{"formula": "TiCrP", "sg": "P-62m", "case": "(10-10) surface, 5.5 Å film", "xc": "PBEsol", "remark": "doubtful", "density of states within about 0.2 eV of the Fermi energy [states/eV per atom]": 0.906}
{"formula": "4H-Ag(0001) slab", "sg": "P6_3/mmc, no. 194", "case": "16.7 Å slab", "xc": "SCC-DFTB (tight binding)", "density of states within about 0.2 eV of the Fermi energy [states/eV per atom]": 0.344}